Relaxed structures from a DFT study of Si on Al's site at the As core of the 30° Shockley partial in AlAs (F-43m)

They can include metastable forms and reference structures, such as a clean host or a free molecule. Learned potentials proposed many of the starting structures, and made any amorphous part.

The defect in the dipole's cell (Al287As288Si, charge +1), relaxed in r2SCAN:
576
Lattice="21.4726 -19.6914 0.9582 20.3661 19.6914 -0.876 0 0 16.0645" pbc="T T T"
As 12.517 9.406 -0.378
Al 14.852 10.217 -0.258
Al 28.778 10.262 -0.307
As 17.215 6.137 -0.206
As 24.191 6.143 -0.168
Al 19.537 6.953 -0.171
Al 26.495 6.972 -0.226
As 19.521 9.413 -0.189
As 26.474 9.426 -0.229
Al 21.841 10.235 -0.181
As 14.881 12.688 -0.237
As 21.858 12.696 -0.15
Al 17.216 13.502 -0.16
Al 24.177 13.522 -0.174
As 21.949 2.86 -0.087
Al 17.27 3.677 -0.136
Al 24.25 3.687 -0.111
As 17.279 15.967 -0.075
As 24.241 15.98 -0.114
Al 15.107 0.407 0.045
Al 22.083 0.405 0.039
Al 19.618 16.803 -0.048
As 12.804 -0.416 0.125
Al 26.916 -2.876 0.234
Al 12.961 -2.855 0.251
As 29.344 -6.964 0.385
As 10.634 -3.657 0.436
As 31.691 -3.616 0.375
Al 10.695 -6.143 0.457
Al 31.672 -6.117 0.476
As 8.403 -6.983 0.605
Al 6.195 -2.862 0.736
Al 34.054 -2.905 0.778
As 6.34 -0.415 0.877
Al 4.044 0.422 0.945
As 34.323 -0.432 1.103
As 41.252 -0.425 1.069
Al 38.968 0.42 1.12
As 4.255 2.878 1.197
Al 6.617 3.666 1.264
Al 34.608 3.787 1.432
As 6.662 6.135 1.362
Al 32.258 0.67 1.521
As 34.598 6.219 1.495
Al 9.009 6.916 1.546
As 32.281 3.046 1.642
Al 11.35 10.243 1.608
As 11.409 2.792 1.668
As 13.701 6.118 1.709
Al 29.955 7.02 1.664
As 29.945 9.461 1.682
Al 13.735 3.648 1.788
Al 27.695 3.713 1.826
As 20.708 6.136 1.844
As 27.663 6.164 1.779
Al 16.03 6.941 1.789
Al 23.02 6.957 1.837
As 16.024 9.407 1.762
As 22.998 9.413 1.824
Al 18.352 10.225 1.816
Al 25.31 10.235 1.789
As 18.375 12.688 1.847
As 25.312 12.688 1.823
As 18.458 2.861 1.89
As 25.415 2.862 1.905
Al 20.77 3.679 1.906
Al 20.702 13.512 1.866
As 20.765 15.973 1.944
Al 23.095 16.815 1.924
As 30.196 -0.411 2.05
Al 18.602 0.406 2.031
Al 25.574 0.409 2.032
As 16.304 -0.417 2.053
As 23.276 -0.421 2.052
Al 11.6 0.359 2.149
As 18.764 -16.812 2.194
Al 21.089 -15.982 2.162
As 21.15 -13.523 2.242
Al 21.147 -6.146 2.249
As 21.088 -3.689 2.181
Al 16.411 -2.869 2.187
Al 23.403 -2.877 2.189
Al 16.55 -12.673 2.294
Al 23.478 -12.704 2.253
As 16.541 -10.225 2.324
As 23.499 -10.242 2.281
Al 18.857 -9.413 2.28
Al 25.83 -9.437 2.326
As 18.831 -6.959 2.263
As 25.823 -6.969 2.299
Al 14.179 -6.147 2.33
As 14.102 -3.698 2.265
As 28.12 -3.685 2.283
Al 30.454 -2.879 2.336
Al 11.889 -9.409 2.435
As 11.866 -6.955 2.448
Al 28.152 -6.159 2.371
As 30.499 -10.29 2.466
As 32.841 -6.96 2.517
Al 7.253 -6.179 2.638
Al 9.541 -2.83 2.6
Al 35.185 -6.179 2.719
As 7.273 -3.739 2.715
As 35.233 -3.702 2.799
Al 37.593 -2.896 2.893
As 2.868 -0.413 2.942
Al 7.49 0.416 2.933
Al 0.573 0.418 3.005
As 37.76 -0.427 3.096
Al 35.498 0.466 3.15
As 9.644 -0.52 3.232
As 7.772 2.86 3.292
As 35.676 2.906 3.426
Al 33.441 7.019 3.522
Al 10.158 3.575 3.604
As 10.176 6.068 3.588
As 12.516 9.405 3.64
Al 31.086 3.802 3.675
As 31.121 6.23 3.661
Al 12.505 6.922 3.692
Al 28.777 10.251 3.705
As 14.956 2.845 3.825
As 28.845 2.896 3.848
As 17.215 6.134 3.81
As 24.188 6.139 3.844
Al 19.536 6.949 3.846
Al 26.49 6.97 3.792
As 19.518 9.409 3.827
As 26.471 9.42 3.786
Al 14.848 10.222 3.758
Al 21.837 10.229 3.836
As 14.873 12.697 3.78
Al 24.164 13.515 3.844
As 21.946 2.857 3.924
Al 17.273 3.675 3.88
Al 24.243 3.685 3.904
As 21.848 12.688 3.868
Al 17.21 13.505 3.854
As 17.267 15.972 3.939
As 24.207 15.973 3.922
As 19.793 -0.418 4.042
Al 22.089 0.402 4.037
Al 28.997 0.459 4.03
Al 19.607 16.804 3.962
As 12.899 -0.439 4.148
As 26.732 -0.426 4.07
Al 15.173 0.394 4.075
As 22.228 -16.812 4.161
Al 17.636 -15.971 4.217
Al 24.567 -15.989 4.172
As 17.596 -3.693 4.194
As 24.587 -3.696 4.219
Al 19.904 -2.873 4.172
As 17.677 -13.515 4.292
As 24.632 -13.527 4.259
Al 19.999 -12.696 4.256
Al 26.972 -12.725 4.324
As 26.998 -10.255 4.346
As 20.01 -10.238 4.286
Al 15.377 -9.417 4.34
Al 22.333 -9.424 4.285
As 15.35 -6.968 4.325
As 22.315 -6.964 4.265
Al 24.64 -6.159 4.294
Al 17.66 -6.146 4.267
Al 12.979 -2.885 4.304
Al 26.908 -2.885 4.261
As 13.062 -10.233 4.418
As 29.341 -6.966 4.405
As 31.689 -3.627 4.413
Al 29.333 -9.449 4.452
Al 10.73 -6.204 4.51
Al 31.671 -6.128 4.5
As 10.71 -3.775 4.533
As 8.411 -7.001 4.618
Al 6.153 -2.871 4.746
Al 34.051 -2.897 4.807
As 6.271 -0.41 4.906
Al 3.998 0.426 4.987
As 34.292 -0.419 5.128
As 41.208 -0.42 5.066
Al 38.915 0.421 5.131
As 4.24 2.882 5.225
Al 6.598 3.684 5.291
As 6.655 6.147 5.39
Al 34.596 3.786 5.472
As 34.59 6.221 5.519
Al 9.005 6.919 5.562
Al 11.349 10.244 5.626
Al 32.242 0.672 5.67
As 11.391 2.761 5.676
As 32.267 3.05 5.679
As 13.694 6.101 5.723
Al 29.946 7.015 5.687
As 29.944 9.451 5.694
Al 13.73 3.626 5.797
As 27.654 6.161 5.795
Al 16.024 6.933 5.802
As 16.018 9.4 5.775
As 22.994 9.406 5.84
Al 18.347 10.219 5.831
Al 25.306 10.223 5.804
As 25.301 12.673 5.837
As 18.471 2.861 5.904
As 25.4 2.859 5.92
Al 20.779 3.679 5.924
Al 27.678 3.714 5.86
As 20.712 6.135 5.86
Al 23.023 6.952 5.854
As 18.366 12.683 5.86
Al 20.691 13.507 5.881
Al 23.058 16.81 5.942
Al 18.655 0.409 6.048
As 20.738 15.967 5.959
As 16.379 -0.427 6.067
As 23.244 -0.428 6.065
As 30.167 -0.422 6.077
Al 11.615 0.323 6.122
Al 25.531 0.406 6.051
As 18.747 -16.813 6.213
Al 21.076 -15.983 6.177
As 21.076 -3.693 6.195
Al 16.453 -2.88 6.209
Al 23.391 -2.882 6.206
As 21.143 -13.523 6.257
Al 16.543 -12.674 6.315
Al 23.472 -12.705 6.268
As 16.534 -10.226 6.342
As 23.494 -10.243 6.297
Al 18.851 -9.415 6.297
Al 25.826 -9.439 6.346
As 18.824 -6.961 6.279
As 25.818 -6.972 6.318
Al 14.199 -6.173 6.349
Al 21.14 -6.149 6.265
As 14.163 -3.726 6.287
As 28.11 -3.689 6.307
Al 28.147 -6.162 6.393
Al 30.444 -2.885 6.374
As 30.498 -10.289 6.485
Al 11.907 -9.472 6.456
As 11.91 -7.044 6.468
As 32.84 -6.961 6.539
Al 7.243 -6.206 6.641
Al 9.565 -3.022 6.611
Al 35.179 -6.166 6.739
As 7.246 -3.766 6.721
As 35.222 -3.687 6.831
Al 37.583 -2.888 6.912
As 2.805 -0.417 6.956
Al 0.528 0.423 7.008
Al 7.348 0.417 6.976
As 37.723 -0.42 7.119
As 9.535 -0.62 7.218
Al 35.442 0.455 7.241
As 7.775 2.843 7.307
As 35.658 2.903 7.462
Al 10.171 3.573 7.618
As 10.175 6.064 7.602
Al 33.435 7.007 7.561
Al 31.077 3.805 7.722
As 31.109 6.234 7.678
Al 12.507 6.921 7.705
As 12.515 9.403 7.656
Al 28.774 10.24 7.718
As 14.969 2.848 7.834
As 17.219 6.135 7.824
Al 26.492 6.961 7.817
As 19.516 9.409 7.843
As 26.469 9.411 7.803
Al 14.848 10.22 7.771
As 14.875 12.691 7.79
As 21.95 2.856 7.946
As 28.833 2.889 7.86
Al 17.284 3.677 7.891
Al 24.249 3.681 7.932
As 24.188 6.135 7.864
Al 19.539 6.95 7.861
Al 21.835 10.226 7.851
As 21.841 12.684 7.883
Al 17.209 13.503 7.868
Al 24.156 13.508 7.855
As 24.183 15.963 7.932
Al 15.223 0.4 8.049
Al 28.945 0.446 8.039
As 17.267 15.967 7.95
Al 19.602 16.803 7.982
As 12.969 -0.462 8.076
As 19.801 -0.419 8.08
As 26.682 -0.428 8.072
Al 22.094 0.402 8.071
As 22.214 -16.81 8.177
Al 17.615 -15.974 8.239
Al 24.552 -15.981 8.191
As 17.607 -3.696 8.23
As 24.575 -3.701 8.235
Al 19.912 -2.874 8.199
As 17.67 -13.517 8.311
As 24.625 -13.522 8.278
Al 19.992 -12.698 8.274
As 20.004 -10.24 8.302
Al 22.327 -9.427 8.302
As 22.308 -6.968 8.282
Al 24.632 -6.162 8.311
Al 17.666 -6.149 8.293
Al 13.015 -2.914 8.297
Al 26.892 -2.881 8.28
Al 26.967 -12.725 8.352
As 26.996 -10.256 8.368
Al 15.377 -9.423 8.366
As 15.357 -6.974 8.356
As 29.341 -6.967 8.424
As 31.694 -3.623 8.435
As 13.066 -10.247 8.46
Al 29.332 -9.449 8.471
Al 10.751 -6.299 8.497
Al 31.67 -6.118 8.518
As 10.78 -3.893 8.523
As 8.409 -7.013 8.625
Al 6.121 -2.886 8.742
Al 34.048 -2.829 8.842
As 6.157 -0.424 8.93
Al 3.912 0.439 8.998
As 41.212 -0.423 9.081
Al 38.93 0.418 9.132
As 34.181 -0.368 9.195
As 4.233 2.884 9.239
Al 6.607 3.658 9.316
As 6.657 6.127 9.411
Al 34.543 3.768 9.507
As 34.59 6.208 9.549
Al 9.005 6.91 9.581
Al 11.348 10.243 9.642
As 11.444 2.804 9.684
As 32.235 3.028 9.679
As 13.71 6.127 9.736
Al 29.947 7.023 9.706
As 29.944 9.459 9.711
As 9.591 -0.613 9.8
Al 13.765 3.663 9.807
As 27.66 6.152 9.818
Al 16.038 6.946 9.817
As 16.025 9.41 9.79
Al 18.352 10.226 9.848
Al 25.31 10.228 9.818
As 25.308 12.681 9.846
As 18.466 2.861 9.922
As 25.415 2.859 9.947
Al 20.777 3.679 9.942
Al 27.706 3.697 9.895
As 20.711 6.135 9.877
Al 23.024 6.954 9.872
As 22.997 9.41 9.856
As 18.369 12.688 9.877
Al 20.693 13.51 9.899
As 30.076 -0.438 10.012
Al 11.801 0.38 10.035
As 20.744 15.969 9.98
Al 23.067 16.809 9.965
As 16.348 -0.421 10.092
As 23.253 -0.425 10.099
Al 18.636 0.408 10.074
Al 25.544 0.405 10.084
As 18.745 -16.815 10.225
Al 21.068 -15.98 10.194
As 21.083 -3.693 10.22
Al 16.445 -2.874 10.234
Al 23.395 -2.88 10.228
As 21.14 -13.522 10.273
Al 16.536 -12.679 10.337
Al 23.467 -12.704 10.287
As 23.49 -10.244 10.314
Al 18.852 -9.417 10.318
As 18.828 -6.962 10.303
As 25.811 -6.978 10.334
Al 21.143 -6.149 10.286
As 14.146 -3.717 10.322
As 28.093 -3.702 10.32
Al 32.204 0.675 10.334
As 16.536 -10.229 10.365
Al 25.821 -9.442 10.365
Al 14.198 -6.167 10.371
Al 28.138 -6.166 10.407
Al 30.41 -2.853 10.364
As 30.498 -10.295 10.5
Al 11.906 -9.459 10.492
As 11.904 -7.024 10.511
Al 9.57 -2.992 10.457
As 32.843 -6.962 10.553
Al 7.251 -6.195 10.644
Al 35.185 -6.171 10.748
As 7.261 -3.748 10.709
As 35.242 -3.702 10.826
Al 37.598 -2.89 10.926
Al 7.508 0.367 10.86
As 2.785 -0.42 10.985
Al 0.514 0.425 11.035
As 37.8 -0.432 11.126
Al 35.512 0.385 11.196
As 7.826 2.798 11.31
As 35.665 2.859 11.46
Al 10.199 3.568 11.636
As 10.184 6.059 11.617
Al 33.435 7.023 11.576
Al 31.139 3.841 11.723
As 31.108 6.269 11.704
Al 12.511 6.923 11.722
As 12.517 9.405 11.672
Al 28.779 10.244 11.735
As 17.219 6.137 11.841
Al 26.496 6.968 11.829
As 26.472 9.42 11.818
Al 14.851 10.221 11.788
As 14.877 12.691 11.806
As 14.96 2.855 11.854
As 28.893 2.866 11.882
Al 17.28 3.678 11.911
Al 24.25 3.683 11.946
As 24.191 6.139 11.881
Al 19.54 6.953 11.878
As 19.521 9.413 11.859
Al 21.841 10.234 11.867
As 21.854 12.694 11.898
Al 17.211 13.504 11.888
Al 24.172 13.52 11.867
As 24.23 15.978 11.949
As 21.949 2.858 11.964
As 17.27 15.968 11.973
Al 19.606 16.804 12.003
As 12.873 -0.433 12.118
As 19.788 -0.415 12.104
As 26.705 -0.425 12.113
Al 15.16 0.404 12.068
Al 22.087 0.404 12.094
Al 28.997 0.394 12.057
As 22.214 -16.808 12.19
Al 17.605 -15.984 12.249
Al 24.553 -15.981 12.208
As 17.607 -3.689 12.249
Al 19.912 -2.869 12.217
As 17.674 -13.525 12.326
As 24.627 -13.521 12.294
Al 19.992 -12.701 12.291
As 20.007 -10.242 12.321
Al 22.329 -9.427 12.321
As 22.312 -6.968 12.301
Al 24.635 -6.159 12.328
Al 17.667 -6.143 12.312
As 24.579 -3.7 12.255
Al 12.989 -2.874 12.322
Al 26.895 -2.877 12.295
Al 26.971 -12.73 12.369
As 27 -10.258 12.382
Al 15.381 -9.413 12.384
As 15.357 -6.963 12.378
As 29.347 -6.962 12.435
As 31.706 -3.6 12.426
As 13.069 -10.229 12.488
Al 29.335 -9.446 12.485
Al 10.724 -6.224 12.517
Al 31.674 -6.1 12.525
As 10.682 -3.764 12.533
As 8.409 -7.003 12.632
Al 6.172 -2.844 12.735
Al 34.086 -2.868 12.836
As 6.268 -0.391 12.877
Al 32.289 0.676 12.934
Al 3.985 0.429 12.973
As 41.227 -0.424 13.122
As 34.423 -0.449 13.236
Al 38.943 0.416 13.164
As 4.251 2.879 13.244
Al 6.631 3.632 13.319
As 6.667 6.11 13.416
Al 34.578 3.777 13.487
As 34.604 6.216 13.554
Al 9.009 6.909 13.593
As 11.414 2.771 13.715
As 32.294 3.006 13.695
Al 29.949 7.035 13.724
As 29.942 9.474 13.737
Al 11.348 10.244 13.656
Al 13.739 3.643 13.83
As 13.701 6.114 13.755
As 27.664 6.158 13.83
Al 16.03 6.94 13.834
As 16.024 9.406 13.807
Al 25.319 10.244 13.835
As 9.481 -0.665 13.911
As 18.461 2.864 13.941
Al 27.712 3.701 13.867
As 20.713 6.14 13.894
Al 23.026 6.961 13.886
As 23.005 9.42 13.872
Al 18.352 10.224 13.864
As 18.375 12.688 13.894
As 25.324 12.705 13.863
Al 20.702 13.513 13.915
As 25.421 2.863 13.959
Al 20.774 3.681 13.958
As 20.761 15.974 13.993
Al 23.087 16.817 13.973
As 16.297 -0.41 14.115
As 23.258 -0.422 14.119
As 30.307 -0.36 14.062
Al 11.67 0.329 14.118
Al 18.602 0.41 14.091
Al 25.552 0.408 14.1
As 18.751 -16.815 14.237
Al 21.074 -15.982 14.209
As 21.084 -3.69 14.238
Al 16.436 -2.862 14.245
Al 23.397 -2.877 14.244
As 21.146 -13.522 14.29
Al 16.547 -12.673 14.347
Al 23.473 -12.702 14.304
As 23.498 -10.24 14.33
Al 18.857 -9.413 14.333
As 18.831 -6.959 14.319
As 25.826 -6.966 14.348
Al 21.146 -6.146 14.302
As 14.136 -3.694 14.327
As 28.129 -3.677 14.326
As 16.543 -10.224 14.38
Al 25.829 -9.433 14.376
Al 14.189 -6.147 14.385
Al 28.155 -6.148 14.417
Al 30.449 -2.809 14.359
As 30.499 -10.296 14.514
Al 11.895 -9.421 14.502
As 11.881 -6.971 14.523
Si 9.56 -2.901 14.493
As 32.841 -6.959 14.563
Al 7.279 -6.196 14.663
As 7.328 -3.723 14.713
Al 35.187 -6.185 14.769
As 35.245 -3.718 14.85
Al 37.599 -2.894 14.949
Al 7.52 0.355 14.933
As 2.863 -0.412 14.992
Al 0.571 0.421 15.053
As 37.812 -0.433 15.173
Al 35.554 0.45 15.211
As 7.818 2.802 15.337
As 35.689 2.898 15.468
As 10.181 6.066 15.633
Al 33.439 7.026 15.572
Al 10.185 3.577 15.659
Al 31.117 3.797 15.682
As 31.123 6.232 15.709
Al 12.51 6.923 15.74
As 14.949 2.856 15.875
As 28.868 2.896 15.891
Al 29.048 0.451 16.008
As 19.782 -0.415 16.108
As 26.766 -0.418 16.112
As 22.228 -16.81 16.204
Al 24.568 -15.988 16.217
Al 19.904 -2.869 16.23
Al 17.637 -15.972 16.265
As 17.684 -13.515 16.34
As 24.633 -13.526 16.307
Al 20.002 -12.695 16.307
As 20.015 -10.237 16.336
Al 22.336 -9.422 16.335
As 22.321 -6.962 16.315
Al 24.644 -6.154 16.341
Al 17.661 -6.141 16.322
As 17.596 -3.687 16.259
As 24.595 -3.692 16.267
Al 26.975 -12.729 16.37
As 27 -10.257 16.392
Al 15.378 -9.41 16.393
As 15.349 -6.959 16.386
As 13.062 -10.222 16.488
Al 29.335 -9.448 16.498
